Calculated properties

compound	space group	functional	lowest q = 0 optical phonon frequency ν_opt (minus sign if imaginary) [cm-1]
PbSn	R-3m	r²SCAN	20.59